{"formula": "Pb₄AuRb₃", "sg": "Pmmn", "xc": "DFT-r2SCAN", "position of the strongest infrared absorption band [cm^-1]": 71, "integrated intensity of the strongest infrared absorption band [km/mol]": 65.3, "sum of IR intensities [km/mol]": 246, "highest polar LO phonon frequency [cm^-1]": 127}
{"formula": "AlMgNa₂F₇ weberite", "xc": "DFT-r2SCAN", "position of the strongest infrared absorption band [cm^-1]": 631, "integrated intensity of the strongest infrared absorption band [km/mol]": 376, "sum of IR intensities [km/mol]": 2688, "highest polar LO phonon frequency [cm^-1]": 727}
{"formula": "BaTe2", "sg": "I4/mcm", "xc": "r²SCAN+rVV10 and r²SCAN", "position of the strongest infrared absorption band [cm^-1]": 106, "integrated intensity of the strongest infrared absorption band [km/mol]": 161, "sum of IR intensities [km/mol]": 253, "highest polar LO phonon frequency [cm^-1]": 130}
{"formula": "strontium pyrotantalate", "sg": "Cmc2₁", "xc": "DFT-r2SCAN", "position of the strongest infrared absorption band [cm^-1]": 184, "integrated intensity of the strongest infrared absorption band [km/mol]": 2664, "sum of IR intensities [km/mol]": 14471, "highest polar LO phonon frequency [cm^-1]": 879}
{"formula": "Cs2Cd(SeO3)2", "sg": "R-3m", "xc": "DFT-r2SCAN", "position of the strongest infrared absorption band [cm^-1]": 708, "integrated intensity of the strongest infrared absorption band [km/mol]": 3008, "sum of IR intensities [km/mol]": 4559, "highest polar LO phonon frequency [cm^-1]": 801}
{"formula": "IrAg₃F₇", "sg": "Cm", "xc": "PBEsol+U", "position of the strongest infrared absorption band [cm^-1]": 538, "integrated intensity of the strongest infrared absorption band [km/mol]": 455, "sum of IR intensities [km/mol]": 2015, "highest polar LO phonon frequency [cm^-1]": 581}
{"formula": "MgRhF6", "sg": "P312", "xc": "r²SCAN and HSE06", "position of the strongest infrared absorption band [cm^-1]": 560, "integrated intensity of the strongest infrared absorption band [km/mol]": 1050, "sum of IR intensities [km/mol]": 2574, "highest polar LO phonon frequency [cm^-1]": 684}
{"formula": "AlGaZnTeSe₃", "sg": "P1", "xc": "r²SCAN+rVV10 and r²SCAN", "position of the strongest infrared absorption band [cm^-1]": 342, "integrated intensity of the strongest infrared absorption band [km/mol]": 326, "sum of IR intensities [km/mol]": 1681, "highest polar LO phonon frequency [cm^-1]": 378}